{"compound": "fluorite-type NiSi₂", "method": "RPBE", "density of states within about 0.2 eV of the Fermi energy [states/eV per atom]": 0.307, "⟨vF⟩ [10⁵ m/s]": 6.905}
{"compound": "rutile NbO₂", "method": "PBEsol", "remark": "doubtful", "mean distance to the closest neighbouring atom [Å]": 2.008, "lattice parameter along the a axis [Å]": 4.910, "mean distance between the niobium site and the 6 closest atoms [Å]": 2.039, "expt.": "a = 4.846, c = 3.031 Å (rutile, high-temperature form)"}
{"compound": "Sc₃In₂AlN₆", "space_group": "P3m1", "method": "CHGNet 0.3.0+D3(BJ) (machine-learned potential)", "mean atomic volume [Å3/atom]": 11.1}
{"compound": "Bi₂ScTiO₆", "space_group": "I4/m", "method": "r2SCAN", "remark": "doubtful: a missing or small moment may come from starting with too little spin, or none", "density of states at the Fermi level [states/eV per atom]": 0.333}